- single MoS₂ sheet on a polar monolayer Al₂Se₃ substrate of the α-In₂Se₃ structure type, 30°-twisted 2×2-on-√3×√3 heterostructure, misfit strain in the polar layer, its tetrahedral side in contact, its dipole directed toward MoS₂: rev-vdW-DF2 with spin-orbit coupling (remark: not checked against measurements) valence band maximum relative to the vacuum above (at Γ in the supercell's folded zone) -4.585 eV, share of the valence band maximum on layer 1 from the bottom 100 %, share of the valence band maximum on layer 2 from the bottom 0.00 %, conduction band minimum relative to the vacuum above (at K in the supercell's folded zone) -4.414 eV, share of the conduction band minimum on layer 1 from the bottom 0.00 %, share of the conduction band minimum on layer 2 from the bottom 100 %
- gas-phase dissociation Ga(iPr) → Ga + iPr: ωB97M-V//ωB97X-D3(BJ) (remark: not checked against measurements) bond dissociation energy at 0 K 2.21 eV
- amorphous In-Ga-Zn-O (In:Ga:Zn = 1:2:1), H atom (neighbours Zn at 1.73 Å (which has 3 O), In at 1.97 Å (5 O); nearest O at 2.78 and 2.81 Å) at an O vacancy holding one H (charge -1; as H on metal; the missing O was bonded to 1 In, 2 Ga and 1 Zn; nearest metals Zn at 1.8 Å, In at 2.2 Å, Ga at 2.4 Å, Ga at 3.1 Å and Zn at 3.4 Å): LAK on r²SCAN geometries (remark: such values missed their lab check, which had only other elements; a learned potential made the glass; it may ionize in a larger cell; metals trap two of the electrons, and in HSE06 such forms are almost never as stable as charge +1) quadrupole coupling C_Q of ²H 0.052 MHz, field-gradient asymmetry η 0.25
- a-SiO₂/a-InGaZnO₄ stack, the stack's interface 1: TASK (remark: one small model of the interface; the same calculation in HSE06 missed its lab check) valence band offset (VBM of amorphous InGaZnO4 less that of amorphous SiO2) 0.58 eV, conduction band offset (CBM of amorphous SiO2 less that of amorphous InGaZnO4) 5.45 eV
- NH₃* decomposition to NH₂* and H* on the (111) face of iridium carrying 3.1 acetylacetonate groups per square nanometer, 1.61 nm² cell, acac: acetylacetonate: optB88-vdW//rev-vdW-DF2 (remark: the same calculation in rev-vdW-DF2 missed its lab check on clean surfaces' barriers; the layer has a lower arrangement that the search missed; the layer rearranges into a lower form than its reference; the search may have missed a lower arrangement of the layer) energy of the transition state relative to the gas-phase reactant 0.48 eV
- Ga₁₂PdLu₄ (No. 229), structure optimized with r2SCAN: r²SCAN + spin-orbit coupling product ρλ of resistivity and mean free path (constant mean free path) 30.5 ×10⁻¹⁶ Ω m²
- HfO₂(1̄11) (monoclinic, fluorinated, 18.3 F/nm²), one impact of a neutral 25 eV H atom, normal impact, in-plane distance from the aim point 1.14 Å for F (height 1.0 Å) and 1.30 Å for Hf (depth 0.5 Å), sample at 0 K, depths referenced to the topmost host atom, negative outward: r²SCAN molecular dynamics (remark: the slab is thin for this impact; one trajectory, not a mean) depth of the projectile (at 42.8 fs) 10.71 Å
- bare Mo(110), reaction SiMe3Cl → SiC3H9* + Cl* (SiMe3Cl = chlorotrimethylsilane), 1.12 nm² cell: optB88-vdW//r²SCAN+rVV10 (remark: not checked against measurements) reaction energy (from the separated reactants to the adsorbed products, with the surface annealed) -2.25 eV
- isolated neutral P–Au diatomic system, head-on impact, CM-frame energies, lowest electronic state obtained: scalar-relativistic MP2 (remark: not checked against measurements) distance of closest approach (at 1 eV) 1.726 Å, distance of closest approach (at 3 eV) 1.653 Å, distance of closest approach (at 10 eV) 1.501 Å, distance of closest approach (at 30 eV) 1.302 Å, distance of closest approach (at 100 eV) 1.055 Å, distance of closest approach (at 300 eV) 0.829 Å
- oxygen vacancy in amorphous In–Ga–Zn–O (In:Ga:Zn = 1:3:6), 154-atom model no. 6, E_F = E_CBM, chemical potential from ½O₂: HSE06 (remark: a learned potential made the glass; not checked against measurements) formation energy at the most stable site (charge +2) 2.38 eV, formation energy at the most stable site (charge 0) 2.30 eV
- surface dissociation step CNH* + * → CN* + H* on Al/Co-terminated CoAl(110): r²SCAN+rVV10//rev-vdW-DF2 (remark: the same calculation in rev-vdW-DF2 missed its lab check; the slab's lower magnetic state isn't used) activation barrier from the adsorbed reactant 0.67 eV
- SiMe3(NHSiMe3) adsorbed on Si(100)-(2×1), with one OH and one H on each dimer, and every OH on the same side of the row, coverage 0.85 per nm², intact: r²SCAN+rVV10 shortest hydrogen bond (O-H···N, from the surface's H to the acceptor) 1.79 Å, largest change in Si-N bond length on adsorption 0.025 Å, largest change in N-H bond length on adsorption 0.011 Å, largest change in Si-C bond length on adsorption -0.010 Å
- Ge on In's site beside a vacancy of Se in free-standing monolayer InSe: dielectric-dependent range-separated hybrid r²SCAN most stable charge with Fermi level in mid gap 0.00 e, highest stable charge 1 e, lowest stable charge -1 e
- amorphous In-Ga-Zn-O (In:Ga:Zn = 2:1:1), In atom (with a share of the trapped electrons; neighbours O at 2.16, 2.27, 2.35 and 2.45 Å; nearest metal In at 2.91 Å; 2.9 Å from the defect) at interstitial H (charge -1; as a hydroxyl; nearest metals Zn at 2.4 Å, Ga at 2.9 Å, In at 2.9 Å, In at 2.9 Å and In at 3.0 Å): r2SCAN (remark: such values missed their lab check, which had only other elements; a learned potential made the glass; it may ionize in a larger cell; metals trap two of the electrons, and in HSE06 such forms are almost never as stable as charge +1) quadrupole coupling C_Q of ¹¹⁵In -296 MHz, field-gradient asymmetry η 0.34
- the aqueous reaction Si(CH3)3(OSiH3) + H2O2 → Si(CH3)3(OOH) + SiH3(OH), undissociated molecules at 1 mol/L in pure water, no explicit solvent: ωB97M-V/SMD//B3LYP-D4 (remark: checked against only a few measurements) Gibbs energy of reaction at 25 °C 20.1 kJ/mol, electronic energy of reaction 23.0 kJ/mol
- amorphous SiO2 of low density, one Kr atom, at one cell's bottleneck, in a ring of 10 Si and 10 O atoms, centred 2.87 Å from the nearest atom of the undisturbed glass, closest contact Kr to O 3.01 Å, at the transition state: r²SCAN+rVV10 (remark: the glass is a bond-switching model) harmonic wavenumber of the guest with the glass held still (highest mode) 110 cm-1, harmonic wavenumber of the guest with the glass held still (2nd highest mode) 60 cm-1